First-principles data

| Compound | Symmetry | Method | Result |
|---|---|---|---|
| Pd8InGe2 | Immm | phonons alone in r2SCAN, at 300 K | mean free path of electrons at 300 K in r2SCAN, with any correction for spin-orbit coupling 14.0 nm; phonon-limited resistivity at 300 K 11.39 μΩ cm |
| intermetallic PdAl2 | No. 225 | phonons alone in r2SCAN, at 300 K | mean free path of electrons at 300 K in r2SCAN, with any correction for spin-orbit coupling 13.1 nm; phonon-limited resistivity at 300 K 6.37 μΩ cm |
| Sc3TlB | Pm-3m | the Boltzmann equation for a metal (on r2SCAN's electron-phonon coupling, with PBEsol's spin-orbit correction) | mean free path of electrons at 300 K in r2SCAN, with any correction for spin-orbit coupling 2.6 nm; phonon-limited resistivity at 300 K in r2SCAN, with any correction for spin-orbit coupling 100.25 μΩ cm; resistivity at 300 K of a square wire 8 nm wide in r2SCAN, with any correction for spin-orbit coupling 133.3 μΩ cm; Drude lifetime of the electrons at 300 K in r2SCAN, with any correction for spin-orbit coupling 7.0 fs; ratio of the highest to the lowest resistivity by direction in r2SCAN, with any correction for spin-orbit coupling 1.00; phonon-limited resistivity at 300 K along the best direction in r2SCAN, with any correction for spin-orbit coupling 100.25 μΩ cm |
| thallium scandium sulfide TlSc4S3 | No. 194 | the Boltzmann equation for a metal (on r2SCAN's electron-phonon coupling, with PBEsol's spin-orbit correction) | mean free path of electrons at 300 K in r2SCAN, with any correction for spin-orbit coupling 3.3 nm; phonon-limited resistivity at 300 K 68.70 μΩ cm; resistivity at 300 K of a square wire 8 nm wide in r2SCAN, with any correction for spin-orbit coupling 75.7 μΩ cm; Drude lifetime of the electrons at 300 K in r2SCAN, with any correction for spin-orbit coupling 8.6 fs; ratio of the highest to the lowest resistivity by direction in r2SCAN, with any correction for spin-orbit coupling 1.96; phonon-limited resistivity at 300 K along the best direction in r2SCAN, with any correction for spin-orbit coupling 57.45 μΩ cm |
| ScHfGe4 | Amm2 | the Boltzmann equation for a metal (on r2SCAN's electron-phonon coupling, with PBEsol's spin-orbit correction) | mean free path of electrons at 300 K in r2SCAN, with any correction for spin-orbit coupling 10.5 nm; phonon-limited resistivity at 300 K in r2SCAN, with any correction for spin-orbit coupling 19.42 μΩ cm; resistivity at 300 K of a square wire 8 nm wide in r2SCAN, with any correction for spin-orbit coupling 31.1 μΩ cm; Drude lifetime of the electrons at 300 K in r2SCAN, with any correction for spin-orbit coupling 13.0 fs; ratio of the highest to the lowest resistivity by direction 3.09; phonon-limited resistivity at 300 K along the best direction 14.06 μΩ cm |
| intermetallic YSc2Zn9 | No. 166 | phonons alone in r2SCAN, at 300 K | mean free path of electrons at 300 K in r2SCAN, with any correction for spin-orbit coupling 5.4 nm; phonon-limited resistivity at 300 K in r2SCAN, with any correction for spin-orbit coupling 23.23 μΩ cm |
| zirconium molybdenum nitride ZrMoN | No. 129 | phonons alone in r2SCAN, at 300 K | mean free path of electrons at 300 K in r2SCAN, with any correction for spin-orbit coupling 7.2 nm; phonon-limited resistivity at 300 K 19.20 μΩ cm |
| calcium zirconium arsenide CaZrAs2 | No. 166 | phonons alone in r2SCAN, at 300 K | mean free path of electrons at 300 K in r2SCAN, with any correction for spin-orbit coupling 13.6 nm; phonon-limited resistivity at 300 K in r2SCAN, with any correction for spin-orbit coupling 49.10 μΩ cm |